DFT results

ZnAl2 (P-3m1) by DFT (PBEsol) -> lowest Γ-point phonon frequency excluding acoustic modes (imaginary reported as negative) 94.17 cm^-1
TaPtS4, sheet, in-plane strain: +4.5%, biaxial by DFT (r2SCAN) -> lowest Γ-point phonon frequency excluding acoustic modes (imaginary reported as negative) -62.16 cm^-1
ZrGeO4 (P-4m2) by DFT-LDA -> lowest Γ-point phonon frequency excluding acoustic modes (imaginary reported as negative) -96.94 cm^-1
GeSi2 (C2/m), (001)-plane biaxial strain: +1.5% by DFT (PBEsol) -> lowest Γ-point phonon frequency excluding acoustic modes (imaginary reported as negative) 99.35 cm^-1
AlSe (C2/m) by DFT-LDA -> lowest Γ-point phonon frequency excluding acoustic modes (imaginary reported as negative) 112.1 cm^-1
HgZnSe2 (P3m1) by MACE-MPA-0 (machine-learned potential) -> lowest Γ-point phonon frequency excluding acoustic modes (imaginary reported as negative) 32.06 cm^-1
hcp Ru, (0001)-plane biaxial strain: -0.5% by GFN1-xTB (tight binding) -> lowest Γ-point phonon frequency excluding acoustic modes (imaginary reported as negative) 158.8 cm^-1
ordered InP0.5Sb0.5 (P3m1) by SevenNet-l3i5 (machine-learned potential) -> lowest Γ-point phonon frequency excluding acoustic modes (imaginary reported as negative) 47.53 cm^-1
Al4Se3S (P3m1), +3% biaxial strain in the (0001) plane by PBE+D3(BJ) -> lowest Γ-point phonon frequency excluding acoustic modes (imaginary reported as negative) 25.69 cm^-1, one-third of the trace of the high-frequency dielectric tensor 6.497
wurtzite InP (P6_3mc), uniaxially strained by +1.6% along [1-100] by Vashishta (force field) -> lowest Γ-point phonon frequency excluding acoustic modes (imaginary reported as negative) 71.02 cm^-1
Sr2HfZrO6 (I4/m) by SevenNet-0 (machine-learned potential) -> lowest Γ-point phonon frequency excluding acoustic modes (imaginary reported as negative) -82.86 cm^-1
HfVGe2 (R-3m) by PET-OMat-S (machine-learned potential) -> lowest Γ-point phonon frequency excluding acoustic modes (imaginary reported as negative) 140.1 cm^-1